Simulation summary

Calculations on Sr3InP in C2/m with r²SCAN+rVV10 yield a ρλ product along the least favorable axis of 499 ×10⁻¹⁶ Ω m².